First-principles data

Q: What does r2SCAN+rVV10 give for non-crystalline C:H (11 at.% H, 2.310 g/cc) (remark: a learned potential made the glass)?
A: The Young's modulus is 295 GPa, the mean coordination is 3.22, the mean bond length is 1.453 Å, the formation energy is 0.485 eV/atom and the pressure is 2.7 GPa.

Q: What does r2SCAN+rVV10 give for non-crystalline silicon-boron-nitrogen (30 at.% Si, 15 at.% B and 55 at.% N, 2.791 g/cc) (remark: a learned potential made the glass)?
A: The Young's modulus is 248 GPa, the mean bond length is 1.677 Å, the formation energy is -1.05 eV/atom and the pressure is -4.7 GPa.

Task: estimate the r2SCAN+rVV10 result for non-crystalline B₀.₅₆₂C₀.₄₃₇:H (20 at.% H, 2.203 g/cc) (remark: a learned potential made the glass).
Answer: Young's modulus 243 GPa, mean coordination 4.34, mean bond length 1.646 Å, formation energy 0.261 eV/atom and pressure 6.0 GPa

Q: What does r2SCAN+rVV10 give for non-crystalline silicon-boron-carbon-nitrogen (6 at.% Si, 20 at.% B, 58 at.% C and 16 at.% N, 3.446 g/cc) (remark: a learned potential made the glass)?
A: The Young's modulus is 684 GPa, the mean coordination is 3.98, the mean bond length is 1.580 Å, the formation energy is 0.242 eV/atom and the pressure is 31 GPa.

Q: What does r2SCAN+rVV10 give for amorphous C85H15 at 2.559 g/cm³ (remark: a learned potential made the glass)?
A: The Young's modulus is 422 GPa, the mean coordination is 3.42, the mean bond length is 1.493 Å, the formation energy is 0.430 eV/atom and the pressure is 6.9 GPa.

Task: estimate the r2SCAN+rVV10 result for non-crystalline Si₀.₁₃₃B₀.₄₆₇C₀.₄:H (25 at.% H, 1.457 g/cc) (remark: a learned potential made the glass).
Answer: Young's modulus 75.9 GPa, mean bond length 1.708 Å, formation energy 0.193 eV/atom and pressure -1.8 GPa

Task: estimate the r2SCAN+rVV10 result for non-crystalline B₀.₇₄₁N₀.₂₅₉:H (46 at.% H, 1.917 g/cc) (remark: a learned potential made the glass).
Answer: Young's modulus 149 GPa, mean coordination 4.99, mean bond length 1.689 Å, formation energy -0.226 eV/atom and pressure 14 GPa

Task: estimate the r2SCAN+rVV10 result for non-crystalline B₀.₅N₀.₅:H (24 at.% H, 3.210 g/cc) (remark: a learned potential made the glass).
Answer: Young's modulus 616 GPa, mean coordination 3.91, mean bond length 1.518 Å, formation energy -0.520 eV/atom and pressure 48 GPa

Task: estimate the r2SCAN+rVV10 result for a-H0.48Si0.3C0.17N0.05 (2.214 g/cc) (remark: a learned potential made the glass).
Answer: Young's modulus 115 GPa, mean bond length 1.855 Å, formation energy -0.0573 eV/atom and pressure 7.0 GPa

Q: What does r2SCAN+rVV10 give for amorphous Si73N20C7 at 2.512 g/cm³ (remark: a learned potential made the glass)?
A: The Young's modulus is 149 GPa, the mean bond length is 2.112 Å, the formation energy is -0.130 eV/atom and the pressure is -1.9 GPa.

Q: What does r2SCAN+rVV10 give for non-crystalline Si₀.₆₉₃C₀.₃₀₇:H (12 at.% H, 2.394 g/cc) (remark: a learned potential made the glass)?
A: The Young's modulus is 142 GPa, the mean bond length is 2.096 Å, the formation energy is 0.223 eV/atom and the pressure is -1.4 GPa.

Q: What does r2SCAN+rVV10 give for non-crystalline boron-nitrogen (50 at.% B and 50 at.% N, 2.152 g/cc) (remark: a learned potential made the glass)?
A: The Young's modulus is 169 GPa, the mean coordination is 3.02, the mean bond length is 1.460 Å, the formation energy is -0.982 eV/atom and the pressure is -0.82 GPa.

Q: What does r2SCAN+rVV10 give for non-crystalline B–C–N (30 at.% B, 56 at.% C and 14 at.% N, 2.801 g/cc) (remark: a learned potential made the glass)?
A: The Young's modulus is 443 GPa, the mean coordination is 3.58, the mean bond length is 1.534 Å, the formation energy is 0.185 eV/atom and the pressure is 8.7 GPa.

Q: What does r2SCAN+rVV10 give for non-crystalline B–C–N (62 at.% B, 8 at.% C and 30 at.% N, 2.645 g/cc) (remark: a learned potential made the glass)?
A: The Young's modulus is 363 GPa, the mean coordination is 3.94, the mean bond length is 1.607 Å, the formation energy is -0.413 eV/atom and the pressure is 2.5 GPa.

Q: What does r2SCAN+rVV10 give for non-crystalline B–C–N (38 at.% B, 24 at.% C and 38 at.% N, 2.347 g/cc) (remark: a learned potential made the glass)?
A: The Young's modulus is 222 GPa, the mean coordination is 3.12, the mean bond length is 1.472 Å, the formation energy is -0.438 eV/atom and the pressure is 0.25 GPa.

Q: What does r2SCAN+rVV10 give for amorphous C65N20Si15 at 2.820 g/cm³ (remark: a learned potential made the glass)?
A: The Young's modulus is 295 GPa, the mean coordination is 3.31, the mean bond length is 1.562 Å, the formation energy is 0.172 eV/atom and the pressure is 9.7 GPa.

Q: What does r2SCAN+rVV10 give for non-crystalline silicon-nitrogen (69 at.% Si and 31 at.% N, 2.279 g/cc) (remark: a learned potential made the glass)?
A: The Young's modulus is 126 GPa, the mean coordination is 3.62, the mean bond length is 2.072 Å, the formation energy is -0.359 eV/atom and the pressure is -4.8 GPa.

Q: What does r2SCAN+rVV10 give for non-crystalline C:H (16 at.% H, 2.603 g/cc) (remark: a learned potential made the glass)?
A: The Young's modulus is 400 GPa, the mean coordination is 3.37, the mean bond length is 1.472 Å, the formation energy is 0.437 eV/atom and the pressure is 14 GPa.

Q: What does r2SCAN+rVV10 give for non-crystalline silicon-boron-carbon-nitrogen (6 at.% Si, 57 at.% B, 21 at.% C and 16 at.% N, 3.055 g/cc) (remark: a learned potential made the glass)?
A: The Young's modulus is 476 GPa, the mean coordination is 4.60, the mean bond length is 1.677 Å, the formation energy is -0.00144 eV/atom and the pressure is 18 GPa.

Task: estimate the r2SCAN+rVV10 result for non-crystalline B₀.₄₄₆C₀.₅₅₄:H (35 at.% H, 1.654 g/cc) (remark: a learned potential made the glass).
Answer: Young's modulus 101 GPa, mean coordination 3.89, mean bond length 1.605 Å, formation energy 0.152 eV/atom and pressure 1.2 GPa

Task: estimate the r2SCAN+rVV10 result for non-crystalline SiN (2.854 g/cc) (remark: a learned potential made the glass).
Answer: Young's modulus 228 GPa, mean coordination 3.50, mean bond length 1.841 Å, formation energy -0.861 eV/atom and pressure -4.6 GPa

Q: What does r2SCAN+rVV10 give for non-crystalline Si₀.₃₆B₀.₃N₀.₃₄:H (50 at.% H, 2.153 g/cc) (remark: a learned potential made the glass)?
A: The Young's modulus is 113 GPa, the mean bond length is 1.758 Å, the formation energy is -0.234 eV/atom and the pressure is 11 GPa.

Task: estimate the r2SCAN+rVV10 result for amorphous B60C35H5 at 2.360 g/cm³ (remark: a learned potential made the glass).
Answer: Young's modulus 304 GPa, mean coordination 4.49, mean bond length 1.667 Å, formation energy 0.317 eV/atom and pressure 0.45 GPa

Q: What does r2SCAN+rVV10 give for amorphous C95Si5 at 2.355 g/cm³ (remark: a learned potential made the glass)?
A: The Young's modulus is 295 GPa, the mean coordination is 3.23, the mean bond length is 1.501 Å, the formation energy is 0.581 eV/atom and the pressure is -1.8 GPa.

Task: estimate the r2SCAN+rVV10 result for amorphous C63Si32H5 at 2.841 g/cm³ (remark: a learned potential made the glass).
Answer: Young's modulus 307 GPa, mean bond length 1.795 Å, formation energy 0.398 eV/atom and pressure 0.75 GPa

Task: estimate the r2SCAN+rVV10 result for amorphous Si64C30N6 at 2.650 g/cm³ (remark: a learned potential made the glass).
Answer: Young's modulus 203 GPa, mean bond length 2.047 Å, formation energy 0.101 eV/atom and pressure -4.9 GPa

Q: What does r2SCAN+rVV10 give for non-crystalline Si₃N₃H₄ (2.188 g/cc) (remark: a learned potential made the glass)?
A: The Young's modulus is 88.8 GPa, the mean coordination is 3.59, the mean bond length is 1.755 Å, the formation energy is -0.584 eV/atom and the pressure is 2.7 GPa.

Task: estimate the r2SCAN+rVV10 result for amorphous B45N40H15 at 2.668 g/cm³ (remark: a learned potential made the glass).
Answer: Young's modulus 351 GPa, mean coordination 3.66, mean bond length 1.539 Å, formation energy -0.718 eV/atom and pressure 6.4 GPa

Task: estimate the r2SCAN+rVV10 result for non-crystalline silicon-boron-nitrogen (19 at.% Si, 28 at.% B and 53 at.% N, 3.127 g/cc) (remark: a learned potential made the glass).
Answer: Young's modulus 352 GPa, mean bond length 1.623 Å, formation energy -0.965 eV/atom and pressure 2.3 GPa

Q: What does r2SCAN+rVV10 give for amorphous Nb50Ta50 oxide (remark: a learned potential made the glass)?
A: The Young's modulus is 83.5 GPa, the mean coordination of the cations is 5.69, the mean bond length is 1.958 Å and the formation energy is -2.93 eV/atom.

Task: estimate the r2SCAN+rVV10 result for non-crystalline Si–C–N–O (22 at.% Si, 54 at.% C, 18 at.% N and 6 at.% O, 2.639 g/cc) (remark: a learned potential made the glass).
Answer: Young's modulus 244 GPa, mean coordination 3.26, mean bond length 1.622 Å, formation energy -0.204 eV/atom and pressure -0.47 GPa

Q: What does r2SCAN+rVV10 give for amorphous Si50N31C10H9 at 2.604 g/cm³ (remark: a learned potential made the glass)?
A: The Young's modulus is 190 GPa, the mean bond length is 1.912 Å, the formation energy is -0.459 eV/atom and the pressure is -3.3 GPa.